## nitrosonium hexafluorophosphate ((NO)(PF6)) (P1), start: r²SCAN
GW (G0W0@r2SCAN) results
theoretical band-gap energy: 7.68 eV

## Sb3AsO6 (P21)
HSE06 results
theoretical band-gap energy: 4.55 eV

## Cu3Hg2Ga3Ge4Te16 (P-4)
HSE06 results
theoretical band-gap energy: 1.20 eV

## LiGa6Si (Imm2)
HSE06 results
theoretical band-gap energy: 0.98 eV

## BaY2(O2)F6 (C2/m)
HSE06 results
theoretical band-gap energy: 5.06 eV

## dysprosium titanate (Dy2Ti2O7) (P2_1)
HSE06 results
remark: 4f levels left out
theoretical band-gap energy: 4.72 eV

## Mo2RuAl4B2 (Pmmn)
r2SCAN results
theoretical band-gap energy: 0.00 eV

## AgAlP2S6 (Pbca)
HSE06+D3 results
theoretical band-gap energy: 3.43 eV